Calculated properties

- bare Rh(111), surface Rh atom (bonded to 9 Rh, and to N of the adsorbate; 0.1 Å above the adsorbate-free surface's top heavy atom) beside reacted SiH(NMe2)3 (split into C6H18N3Si (on Rh) and H (on Rh)), coverage 1.01 per nm²: RPBE ΔSCF on r2SCAN+rVV10 geometries (remark: its lab check passed, but had no case like this; other products may be lower) core-level Rh 3d5/2 binding energy (from the Fermi level, calibrated to one measured line) 307.13 eV, core-level Rh 3d5/2 binding-energy shift (relative to the substrate's own line) -0.09 eV